baddeleyite-type HfO2, H_i-Sr_Hf complex, charge 0, spin 1/2, about C1 symmetry, nucleus: Hf with 7 O at 2.03 to 2.28 Å, 3.91 Å from the atom with the most spin by hybrid DFT (HSE06) (remark: this charge is never the stable one; the isotropic part lacks core polarization) -> principal ¹⁷⁷Hf hyperfine value (smallest in size) 4.88 MHz, principal ¹⁷⁷Hf hyperfine value (middle in size) 4.99 MHz, principal ¹⁷⁷Hf hyperfine value (largest in size) 15.1 MHz